Calculated properties

Within HSE06, the V_N (q = 0) defect (site 8 of 8) in YSc5Ga2N8 in Cm (48-atom cell) is found to have a calculated largest gap near EF of 0.844 eV and a calculated energy of the lowest unoccupied state relative to the highest occupied state of 0.000 eV. Within r²SCAN, Ca5PdGa2 in Fmmm is found to have a density of states within about 0.4 eV of the Fermi energy of 0.709 states/eV per atom. The (10-10) surface of TiNbMo4Ru2 in R-3m (3.8 Å film) was studied in PET-OMAD-S (machine-learned potential), where its surface energy equals 2.7 J m-2. The In_Pb defect in lead(IV) sulfide (PbS2) in Pa-3 (1 in 16) was studied in r²SCAN, where its cell parameter a equals 6.899 Å, its doped-site bond distance d_avg, averaged over the 6 nearest neighbours equals 2.786 Å and its relative change in volume per atom equals -1.246 %.